1. Ta2V3Co in R-3m, neutral V vacancy, 24-atom cell: PBEsol density of states within about 0.4 eV of the Fermi level 1.114 states/eV per atom
2. LaCuO3 in R-3c, Al substituting for Cu, 1 in 8: r²SCAN density of states within about 0.4 eV of the Fermi level 0.264 states/eV per atom
3. ZrW13B14 in C2: BEEF-vdW density of states within about 0.4 eV of the Fermi level 0.374 states/eV per atom
4. Cu2InBi2Se2O4 in I4/mmm, Sn(In) center, site fraction 1/4: HSEsol density of states within about 0.4 eV of the Fermi level 0.174 states/eV per atom